Sc6N7(01-14) surface [#164] | r²SCAN | surface energy: 1.21 J/m²
In2CuAgS4 [#82] | HSE06 | theoretical least direct gap: 1.25 eV
Li3Hf5Co3Ni2Ge5 [C2] | r²SCAN+rVV10 | volume: 14.2 Å³ per atom
Ga2Ba4NaB8O18Br3 [#102] | DD-r²SCANH with spin-orbit coupling | excess of the least direct gap over the band gap by DD-r2SCANH: 0.00 eV
Sn2AgSbTe2Se2(110) surface [#65] | r²SCAN+rVV10 | surface energy: 0.40 J/m²
Nb3TiHf2O9N3 [#4] | HSE06 (remark: without LO-TO splitting) | highest zone-center phonon: 862 cm⁻¹
Sn2CsGeSb3 [#62], temperature: 300 | r²SCAN | lattice thermal conductivity in its best direction at 300 K by the Boltzmann equation in r2SCAN: 1.85 W/(m K) | mean lattice thermal conductivity with one isotope of each element at 300 K by the Boltzmann equation in r2SCAN: 0.85 W/(m K) | share of the heat-carrying phonons' scattering that is by four-phonon collisions at 300 K by the Boltzmann equation in r2SCAN: 15.4 % | free path beyond which half of the heat is carried at 300 K by the Boltzmann equation in r2SCAN: 10.1 nm | lattice thermal conductivity along a at 300 K by the Boltzmann equation in r2SCAN: 0.45 W/(m K) | lattice thermal conductivity along b at 300 K by the Boltzmann equation in r2SCAN: 1.85 W/(m K)
LaLi6Sb3 [#166], temperature: 300 | r²SCAN | lattice thermal conductivity along c at 300 K by the Boltzmann equation in r2SCAN: 1.56 W/(m K)